Computed values

## sodium barium orthovanadate (NaBaVO4) (#63)
r²SCAN results
me*: 2.00 m0

## C2H9N5O7 (P-1)
r²SCAN+rVV10 results
me*: 33.00 m0